{"compound": "thermal ALD of TiSi2 on Si/Ti-terminated C54-TiSi2(131) (axes a < b < c) from TiCpCl3, then SiHCl3, then H2", "system": "doses: 10 Pa for 2 s then 100 Pa for 10 s then 100 Pa for 10 s, with 5 s purges", "method": "a mean-field microkinetic model on optB88-vdW//rev-vdW-DF2 (worse than guessing on published processes)", "remark": "this model missed its lab check; the model has no sink for the precursor's carbon, so any that stays limits growth; some by-products' volatility is assumed; no growth of TiSi2, with solid SiC favoured; that may be false, as this functional puts deposition too far uphill; not yet steady", "net growth per cycle (GPC) of Si at 200 °C [atoms/nm²]": 0.00, "net growth per cycle (GPC) of Ti at 200 °C [atoms/nm²]": 0.00}
{"compound": "thermal ALD of ZrSi2 on Si-terminated ZrSi2(021) (axes c < a < b) from Zr(N(CH3)2)3Cp, then SiH3Cl", "system": "doses: 10 Pa for 2 s then 100 Pa for 10 s, with 5 s purges", "method": "a mean-field microkinetic model on r²SCAN+rVV10//rev-vdW-DF2 (worse than guessing on published processes)", "remark": "this model missed its lab check; the model has no sink for the precursor's carbon, so any that stays limits growth; no growth of ZrSi2, with solid SiC favoured; that may be false, as this functional puts deposition too far uphill; not yet steady", "net growth per cycle (GPC) of Si at 200 °C [atoms/nm²]": 0.00, "net growth per cycle (GPC) of Zr at 200 °C [atoms/nm²]": 0.00}
{"compound": "thermal ALD of TiSi from the titanium precursor Ti(N(CH₃)₂)4 and the co-reactant Si₃H₈ on Si-terminated TiSi(210) (axes b < c < a)", "system": "doses: 10 Pa for 2 s then 100 Pa for 10 s, with 5 s purges", "method": "a mean-field microkinetic model on rev-vdW-DF2 (worse than guessing on published processes)", "remark": "this model missed its lab check; growth from the precursor alone may be false; the model has no sink for the precursor's carbon, so any that stays limits growth; saturation is unsure, as dense layers rebuild the surface; no growth of TiSi, with solid C favoured; that may be false, as this functional puts deposition too far uphill; not yet steady", "net growth per cycle (GPC) of Si at 200 °C [atoms/nm²]": 0.16, "net growth per cycle (GPC) of Ti at 200 °C [atoms/nm²]": 0.082}
{"compound": "MoSi₂ thermal ALD with alternating MoCl₅ and SiH₃Cl pulses, MoCl₅ first, on Si-terminated tetragonal MoSi₂(112)", "system": "doses: 10 Pa for 2 s then 100 Pa for 10 s, with 5 s purges", "method": "a mean-field microkinetic model on r²SCAN+rVV10//rev-vdW-DF2 (worse than guessing on published processes)", "remark": "this model missed its lab check; some by-products' volatility is assumed; saturation is unsure, as dense layers rebuild the surface; no growth of MoSi2, with solid MoCl3 favoured; that may be false, as this functional puts deposition too far uphill", "net growth per cycle (GPC) of Si at 100 °C [atoms/nm²]": -0.0060}